| crystal | space group | system | theory | lattice thermal conductivity κL in the c direction at 300 K from the phonon BTE with the r2SCAN functional [W/(m K)] |
|---|---|---|---|---|
| CaCo₂GeO₆ | R-3, #148 | temperature: 300 | r²SCAN+rVV10 | 8.16 |
| CsSn₃As₃ | Pnma, #62 | temperature: 300 | r2SCAN | 0.24 |